formula & symmetry & system & functional & remark & substitution energy [eV] \\
\hline
AgCuHgGeSe$_{4}$ & I$\bar{4}$ & indium incorporated on the mercury sublattice (InHg), 1 out of 4 & HSE06 & doubtful: it includes the strain energy of another functional's geometry & -0.07 \\
NaMo6Se8 & R-3 & S substituting for Se (next to 4 Mo), 1 in 16 & HSE06 & doubtful: it includes the strain energy of another functional's geometry & -0.26 \\
YbNiSb half-Heusler & - & cobalt incorporated on the nickel sublattice (CoNi), 1 out of 8 & r²SCAN & doubtful & 0.74 \\
ilmenite CdO$_{3}$Sn & - & substitutional Er impurity at the Sn site, 1 out of 8 & r²SCAN & - & -3.03 \\
In$_{2}$GaAl$_{3}$Sb$_{6}$ & Pmm2 & zinc incorporated on the aluminum sublattice (ZnAl) (site 1 of 2), 1 out of 6 & r²SCAN & - & 0.61 \\
Sc$_{7}$Te & Cmcm & bromine incorporated on the tellurium sublattice (BrTe), 1 out of 4 & GAM & doubtful: it includes the strain energy of another functional's geometry & 0.38 \\
CrAg$_{3}$S$_{4}$ & I$\bar{4}$2m & bromine incorporated on the sulfur sublattice (BrS), 1 out of 16 & PET-OMat-S (machine-learned potential) & - & -0.37 \\
La$_{2}$Cu$_{2}$Ga & C2/m & gold incorporated on the copper sublattice (AuCu), 1 out of 14 & HSE06 & doubtful: it includes the strain energy of another functional's geometry & -1.03 \\
Sr$_{6}$TaO$_{8}$ & Fm$\bar{3}$m & calcium incorporated on the strontium sublattice (CaSr), 1 out of 12 & PET-OMat-S (machine-learned potential) & - & -0.20 \\
La$_{4}$Si$_{2}$Sb & I$\bar{4}$2d & gallium incorporated on the silicon sublattice (GaSi), 1 out of 8 & LDA & doubtful: it includes the strain energy of another functional's geometry & 0.50 \\
Ba2IrO4 & I4/mmm & P substituting for Ir, 1 in 5 & r²SCAN & doubtful: it includes the strain energy of another functional's geometry & -4.32 \\
In$_{2}$Al$_{5}$As$_{7}$ & R3m & zinc incorporated on the indium sublattice (ZnIn) (site 1 of 2), 1 out of 6 & r2SCAN+rVV10 & doubtful: it includes the strain energy of another functional's geometry & 0.52 \\
Ca5Ga2Al & Fmmm & In substituting for Ga, 1 in 8 & PBEsol & - & 0.18 \\
Pd$_{2}$Si & P31m & nickel incorporated on the silicon sublattice (NiSi) (site 2 of 2), 1 out of 9 & PET-OMat-S (machine-learned potential) & - & 1.88 \\
MoAl5 & P6322 & Ir substituting for Al (site 2 of 3), 1 in 40 & PBEsol & - & -0.08 \\
LiAlSi$_{2}$O$_{6}$ & C222 & mercury incorporated on the aluminum sublattice (HgAl), 1 out of 4 & MS1 & doubtful: it includes the strain energy of another functional's geometry & 9.65 \\
chalcopyrite AgInSe$_{2}$ & - & titanium incorporated on the indium sublattice (TiIn), 1 out of 8 & PBEsol & - & -0.57 \\
Al$_{4}$N$_{2}$PAs & P3m1 & carbon incorporated on the arsenic sublattice (CAs), 1 out of 4 & PBEsol & - & -0.61 \\
YTiNO$_{2}$ & I2$_{1}$2$_{1}$2$_{1}$ & carbon incorporated on the nitrogen sublattice (CN), 1 out of 8 & PET-OMat-S (machine-learned potential) & - & 3.77 \\
ordered Sn$_{0.5}$Ge$_{0.5}$Bi$_{2}$Te$_{4}$ & - & zirconium incorporated on the bismuth sublattice (ZrBi) (site 2 of 2) in a sheet, 1 out of 8 & N12 & - & -0.90 \\
L21 NbRu$_{2}$Al & - & antimony incorporated on the ruthenium sublattice (SbRu), 1 out of 16 & SOGGA & doubtful: it includes the strain energy of another functional's geometry & 3.79 \\
ordered Mg$_{0.25}$Cd$_{0.25}$Zn$_{0.5}$O & I$\bar{4}$ & arsenic incorporated on the oxygen sublattice (AsO), 1 out of 16 & r²SCAN & - & 5.36 \\
CsRbOsO$_{4}$ & I$\bar{4}$ & barium incorporated on the rubidium sublattice (BaRb), 1 out of 4 & HSE06 & doubtful: it includes the strain energy of another functional's geometry & -1.48 \\
B2 VRu & Pm$\bar{3}$m & lutetium incorporated on the vanadium sublattice (Lu$_\text{V}$), 1 out of 16 & MACE-MPA-0 (machine-learned potential) & - & -0.44 \\